First-principles data

| Crystal | Space group | Case | Functional | Result | expt. |
|---|---|---|---|---|---|
| (010)-oriented ordered Zr0.5Ti1.5N surface | Amm2 | t_film = 13.9 Å | LDA | mean density of states in a window of roughly ±0.2 eV centred on EF 0.714 states/eV per atom | - |
| V3Al | P4/mmm | - | LDA | calculated energy gap 0.00 eV | V3Al (A15, Pm-3n): band gap = 0 eV (a metal, no gap) |
| MgZn2Cd3SeSTe4 | Cm | - | PBEsol | directional harmonic mean hole mass ⟨1/mh*⟩⁻¹ 0.197 m_0; E_mix (ref. Mg3Cd3SeSTe4 and Zn3Cd3SeSTe4, both Cm) 7.195 meV per atom | - |
| SrPd2ZnAl | I-4m2 | - | r2SCAN+D3(BJ)-ATM | mean density of states in a window of roughly ±0.2 eV centred on EF 0.407 states/eV per atom | - |